{"formula": "methylated amorphous SiO2 (a model of SiOCH), with 2.8 Si-CH3 and 1.4 OH per nm²", "case": "butanal adsorbed, 1.45 nm² cell", "xc": "r²SCAN+rVV10", "remark": "one patch of a glass that a learned potential made; the slab may have a lower form", "closest approach of the molecule's O to any surface H atom [Å]": 1.72, "adsorbate net charge from Bader analysis [e]": 0.03}
{"formula": "amorphous Si3N4 with 4.3 NH2 and 4.3 NH per nm²", "case": "W(CO)6 adsorbed, 1.16 nm² cell", "xc": "r²SCAN+rVV10", "remark": "one patch of a glass that a learned potential made; the slab has a lower form", "closest approach of the molecule's O to any surface H atom [Å]": 2.40, "adsorbate net charge from Bader analysis [e]": -0.04}